Calculated properties

monoclinic Co4Al13 (#12) | r2SCAN meta-GGA | Im ε_inter at ħω = 3 eV: 21 | Im ε_inter at ħω = 5 eV: 13
Cu3Ag2Au2 (C2/m) | r2SCAN meta-GGA | Im ε_inter at ħω = 3 eV: 6.5 | Im ε_inter at ħω = 5 eV: 4.6
tetragonal YFeRuB2 (#119) | r2SCAN meta-GGA | Im ε_inter at ħω = 0.5 eV: 36 | Im ε_inter at ħω = 0.75 eV: 40 | Im ε_inter at ħω = 1 eV: 36 | Im ε_inter at ħω = 1.25 eV: 23 | Im ε_inter at ħω = 1.5 eV: 19 | Im ε_inter at ħω = 2 eV: 15
rhombohedral CaEuPBr (#160) | r2SCAN+rVV10 | Im ε_inter at ħω = 3 eV: 4.4 | Im ε_inter at ħω = 5 eV: 4.5
tetragonal ScPtAu2 (#119) | r2SCAN meta-GGA | Im ε_inter at ħω = 3 eV: 19 | Im ε_inter at ħω = 5 eV: 12
monoclinic Ti4RuS8 (#12) | r2SCAN meta-GGA | Im ε_inter at ħω = 0.5 eV: 31 | Im ε_inter at ħω = 0.75 eV: 15 | Im ε_inter at ħω = 1 eV: 13 | Im ε_inter at ħω = 1.25 eV: 14 | Im ε_inter at ħω = 1.5 eV: 12 | Im ε_inter at ħω = 2 eV: 8.9
tetragonal Ba2ZnIn4Ga3 (#115) | r2SCAN meta-GGA | Im ε_inter at ħω = 3 eV: 15 | Im ε_inter at ħω = 5 eV: 4.5
monoclinic Sc6Bi5Te (#12) | r2SCAN+rVV10 | Im ε_inter at ħω = 0.5 eV: 4.7 | Im ε_inter at ħω = 0.75 eV: 9.0 | Im ε_inter at ħω = 1 eV: 12 | Im ε_inter at ħω = 1.25 eV: 12 | Im ε_inter at ħω = 1.5 eV: 13 | Im ε_inter at ħω = 2 eV: 16
orthorhombic Sc4AsS2 (#63) | r2SCAN meta-GGA | Im ε_inter at ħω = 3 eV: 6.2 | Im ε_inter at ħω = 5 eV: 6.4
orthorhombic La2PtCu (#38) | r2SCAN meta-GGA | Im ε_inter at ħω = 3 eV: 11 | Im ε_inter at ħω = 5 eV: 7.1
BaCaGe3 (Cmcm) | r2SCAN meta-GGA | Im ε_inter at ħω = 0.5 eV: 13 | Im ε_inter at ħω = 0.75 eV: 16 | Im ε_inter at ħω = 1 eV: 15 | Im ε_inter at ħω = 1.25 eV: 14 | Im ε_inter at ħω = 1.5 eV: 15 | Im ε_inter at ħω = 2 eV: 14
rhombohedral BaPdPt2 (#166) | r2SCAN meta-GGA | Im ε_inter at ħω = 0.5 eV: 62 | Im ε_inter at ħω = 0.75 eV: 29 | Im ε_inter at ħω = 1 eV: 26 | Im ε_inter at ħω = 1.25 eV: 31 | Im ε_inter at ħω = 1.5 eV: 20 | Im ε_inter at ħω = 2 eV: 27
orthorhombic TiBiSb (#46) | r2SCAN meta-GGA | Im ε_inter at ħω = 0.5 eV: 45 | Im ε_inter at ħω = 0.75 eV: 41 | Im ε_inter at ħω = 1 eV: 32 | Im ε_inter at ħω = 1.25 eV: 36 | Im ε_inter at ħω = 1.5 eV: 32 | Im ε_inter at ħω = 2 eV: 30
cubic CaNi4Bi12 (#204) | r2SCAN+rVV10 | Im ε_inter at ħω = 0.5 eV: 105 | Im ε_inter at ħω = 0.75 eV: 61 | Im ε_inter at ħω = 1 eV: 54 | Im ε_inter at ħω = 1.25 eV: 47 | Im ε_inter at ħω = 1.5 eV: 35 | Im ε_inter at ħω = 2 eV: 25
tetragonal LaPd2SnSb (#129) | r2SCAN meta-GGA | Im ε_inter at ħω = 0.5 eV: 50 | Im ε_inter at ħω = 0.75 eV: 31 | Im ε_inter at ħω = 1 eV: 21 | Im ε_inter at ħω = 1.25 eV: 14 | Im ε_inter at ħω = 1.5 eV: 13 | Im ε_inter at ħω = 2 eV: 15
orthorhombic La2Pt2In (#65) | r2SCAN meta-GGA | Im ε_inter at ħω = 0.5 eV: 53 | Im ε_inter at ħω = 0.75 eV: 35 | Im ε_inter at ħω = 1 eV: 30 | Im ε_inter at ħω = 1.25 eV: 24 | Im ε_inter at ħω = 1.5 eV: 20 | Im ε_inter at ħω = 2 eV: 13